DFT results

| crystal | space group | system | method | result |
|---|---|---|---|---|
| AuCaSr₂ | P4mm | - | SevenNet-0 (machine-learned potential) | mean atomic volume 38 Å^3/atom |
| GaLi₂ | Cmcm | uniaxial ε_[010] = +2%, ε⊥ = 0 | DFT (LDA) | mean density of states in a window of roughly ±0.2 eV centred on EF 0.235 states/eV per atom; ΔE vs. the undeformed cell 0.976 meV/atom; uniaxial stress (tension positive) 1.144 GPa |
| CMgTi₃ | Pm3̄m | - | r2SCAN+SOC | mean density of states in a window of roughly ±0.2 eV centred on EF 0.558 states/eV per atom |
| Cl₆Cs₂HgSr | Fm3̄m | - | TASK | hole effective mass (harmonic mean over directions) 1.059 m0 |